Simulation summary

| formula | system | method | remark | result |
|---|---|---|---|---|
| [CH3CH2SH···cyclo-(OSiH2OSiH2)]‡ transition state on the gas-phase pathway to CH3CH2SSiH2OSiH2OH | singlet path; second reactant: a molecular model of a siloxane ring of two Si; surface modeled: silica | ωB97X-D3(BJ) | - | magnitude of the imaginary frequency 907 cm-1; total Hirshfeld charge on the first reactant's atoms 0.04 e |
| the transition state of the gas-phase reaction C6H5NH2 + cyclo[NHSiH2NHSiH2] → C6H5NHSiH2NHSiH2NH2 | singlet path; second reactant: a molecular model of a silazane ring of two Si; surface modeled: silicon nitride | ωB97X-D3(BJ) | - | magnitude of the imaginary frequency 1038 cm-1; total Hirshfeld charge on the first reactant's atoms 0.23 e |
| transition state of the gas-phase reaction MoH2Cp2 + cyclo[OSiH2OSiH2OSiH2] → MoH(OSiH2OSiH2OSiH3)Cp2 | singlet path; second reactant: a molecular model of a siloxane ring of three Si; surface modeled: silica | ωB97X-D3(BJ) | - | magnitude of the imaginary frequency 443 cm-1; Mo-Si distance (additional bond between the two reactants) 3.42 Å; Mo-Si Mayer bond order (additional bond between the two reactants) 0.14; total Hirshfeld charge on the first reactant's atoms 0.49 e |
| transition state of the gas-phase ligand exchange Si(CH3)3(N(CH3)2) + SiH3N(CH3)2 → Si(CH3)2(N(CH3)2)2 + SiH3CH3 | S = 0 pathway | ωB97X-D3(BJ) | - | magnitude of the imaginary frequency 239 cm-1; total Hirshfeld charge on the first reactant's atoms -0.18 e |
| the transition state of the gas-phase abstraction Ni(tmeda)Cl2 + OH → Ni(CH3N(CH3)CH2CHN(CH3)CH3)Cl2 + H2O | doublet path; tmeda: tetramethylethylenediamine | ωB97X-D3(BJ) | spin-contaminated | magnitude of the imaginary frequency 1333 cm-1; Ni-O distance (additional bond between the two reactants) 1.99 Å; Ni-O Mayer bond order (additional bond between the two reactants) 0.50; total Hirshfeld charge on the first reactant's atoms 0.11 e; net spin population on the first reactant's atoms 1.19 |
| RhF6 + Al(CH3)3 → Rh(CH3)F5 + Al(CH3)2F ligand-exchange transition state in the gas phase | quartet path, step 2 of 2 | ωB97X-D3(BJ) | - | magnitude of the imaginary frequency 250 cm-1; F-Al distance (additional bond between the two reactants) 1.86 Å; F-Al Mayer bond order (additional bond between the two reactants) 0.48; total Hirshfeld charge on the first reactant's atoms -0.30 e; net spin population on the first reactant's atoms 2.34 |
| HfCl4 + SiH(CH3)3 → HfHCl3 + SiCl(CH3)3 ligand-exchange transition state in the gas phase | S = 0 pathway | ωB97X-D3(BJ) | - | magnitude of the imaginary frequency 116 cm-1; Hf-Si distance (additional bond between the two reactants) 3.14 Å; Hf-Si Mayer bond order (additional bond between the two reactants) 0.20; total Hirshfeld charge on the first reactant's atoms -0.09 e |
| the transition state of the gas-phase protolysis Ni(CH2CHCH2)Cp + HI → Ni(CH2CHCH2)I + CpH | singlet path | ωB97X-D3(BJ) | - | magnitude of the imaginary frequency 1000 cm-1; total Hirshfeld charge on the first reactant's atoms 0.36 e |
| gas-phase protonolysis TS for IrF6 + N2H4 → Ir(NH2NH)F5 + HF | quartet path | ωB97X-D3(BJ) | - | magnitude of the imaginary frequency 232 cm-1; total Hirshfeld charge on the first reactant's atoms -0.43 e; net spin population on the first reactant's atoms 2.06 |
| the transition state of the gas-phase abstraction Ir(MeCp)(chd) + NH2 → Ir(cyclo[C(CH2)CHCHCHCH])(chd) + NH3 | doublet path; chd: 1,3-cyclohexadiene | ωB97X-D3(BJ) | - | magnitude of the imaginary frequency 1811 cm-1; total Hirshfeld charge on the first reactant's atoms 0.07 e; net spin population on the first reactant's atoms 0.45 |
| the transition state of the gas-phase reaction Hf(CH3O)(MeCp)2(CH3) + Si(NH2)4 → Hf(NHSi(NH2)3)(CH3O)(MeCp)(CH3) + MeCpH | singlet path; second reactant: a molecular model of an amino group; surface modeled: silicon nitride; MeCpH: 1-methylcyclopentadiene | ωB97X-D3(BJ) | another of the model's groups binds in the highest saddle, which may lie too low | magnitude of the imaginary frequency 1483 cm-1; Hf-N distance (additional bond between the two reactants) 2.42 Å; Hf-N Mayer bond order (additional bond between the two reactants) 0.40; total Hirshfeld charge on the first reactant's atoms -0.16 e |
| transition state of the gas-phase reaction MoO2Br2 + SiF(OH)(OSiH3)2 → MoO(OSiF(OSiH3)2)(OH)Br2 | singlet path; second reactant: a molecular model of a silanol beside a fluoride; surface modeled: silica | ωB97X-D3(BJ) | - | magnitude of the imaginary frequency 1394 cm-1; total Hirshfeld charge on the first reactant's atoms 0.13 e |